When the (3 1 0) surface of orthorhombic thallium tin bromide (TlSn2Br5) (space group Pna21, no. 33) is calculated with r2SCAN+rVV10, the surface energy σ is 0.22 J m⁻².